Computed values

We ran r2SCAN on tetragonal Ga$_{2}$Cu$_{2}$La [P4/nmm] and found that its L* value is 78, its redness (a*) is 3, its colour coordinate b* is 5 and its C* (CIELAB color) is 6.